According to r2SCAN+U+rVV10, rhombohedral PbNi(BO3)2 in R-3, #148 has a G of 77 GPa and a Young's modulus E of 201 GPa. At the r²SCAN level, orthorhombic NaYIrO4 in Amm2, #38 shows a G of 65 GPa and a Young's modulus E of 167 GPa. At the r²SCAN level, Cs3BaEu4Mo8O32 in F222 shows a G of 19 GPa and a Young's modulus E of 50 GPa. According to r²SCAN, tetragonal BeGa2SiN4 in I-42m, #121 has a G of 139 GPa and a Young's modulus E of 343 GPa. At the r²SCAN level, Ti4C3 in C2/m shows a G of 134 GPa and a Young's modulus E of 329 GPa. At the r2SCAN+rVV10 level, tetragonal ordered Hg0.5Cd0.5Te in I-42d, #122 shows a G of 13 GPa and a Young's modulus E of 36 GPa. At the GGA-PBEsol level, tetragonal ScHf4N4 in I4/m, #87 shows a G of 141 GPa and a Young's modulus E of 350 GPa. At the r2SCAN+rVV10 level, rhombohedral Na3GdI3Br3 in R3, #146 shows a G of 8 GPa and a Young's modulus E of 21 GPa. According to r2SCAN+rVV10, monoclinic GeAsTe3 in P21/m, #11 has a G of 16 GPa and a Young's modulus E of 41 GPa. According to r²SCAN, trigonal RbNb6S8 in P-3, #147 has a G of 64 GPa and a Young's modulus E of 158 GPa. According to r²SCAN, tetragonal Y2Sc2Ga2O in I4/mmm, #139 has a G of 64 GPa and a Young's modulus E of 154 GPa. According to r²SCAN, tetragonal barium copper sulfide fluoride in P4/nmm, #129 has a G of 31 GPa and a Young's modulus E of 80 GPa. At the r²SCAN level, monoclinic WMn8Ni9Al18 in C2/m, #12 shows a G of 79 GPa and a Young's modulus E of 197 GPa. At the DFT-LDA level, hexagonal LaRu3B2 in P6/mmm, #191 shows a G of 109 GPa and a Young's modulus E of 285 GPa. According to r²SCAN, Sr2GeO4 in Pna21 has a G of 45 GPa and a Young's modulus E of 114 GPa. According to r²SCAN, ThFe3Al2 in Cmmm has a G of 66 GPa and a Young's modulus E of 165 GPa. At the r²SCAN level, orthorhombic Ta3Ru4Cu in Pmmm, #47 shows a G of 98 GPa and a Young's modulus E of 260 GPa. According to r²SCAN, Ni5Pd7 in C2/m has a G of 64 GPa and a Young's modulus E of 171 GPa. At the r²SCAN level, KNi2Ge2 in I4/mmm shows a G of 9 GPa and a Young's modulus E of 26 GPa. At the r²SCAN level, NdNbO4 in C2/c shows a G of 49 GPa and a Young's modulus E of 130 GPa. According to r²SCAN, Sc4AgZn3 in P4/mmm has a G of 45 GPa and a Young's modulus E of 114 GPa. At the r²SCAN level, triclinic Sr7Mn4AlSb4O24 in P1, #1 shows a G of 70 GPa and a Young's modulus E of 181 GPa.